DFT results

Y6Ga2CN (P4/mmm) by GGA-PBEsol => mean atomic volume 21.4 Å³/atom